Computed values

formula  case  method  remark  result  experiment
awaruite (Ni3Fe)  -  HSE06  -  density of states within about 0.4 eV of the Fermi level 0.239 states/eV per atom; spin polarisation near the Fermi level -9.58 %; largest spin moment on one atom 3.544 μB  ordered moment 3 μB (for Fe, ordered alloy, approximate value, neutron scattering)
YbF3  (010) thin film, ≈10-Å-thick layer  PBEsol  doubtful  computed band gap 0.00 eV  -